{"formula": "quaternary Heusler CoFeRuSi", "case": "(110) surface, 8.0 Å film", "xc": "LDA", "vacuum work function [eV]": 5.11}
{"formula": "intermetallic Li3Cd", "sg": "#225", "case": "(110) surface, 11.6 Å film", "xc": "PBE", "vacuum work function [eV]": 3.40}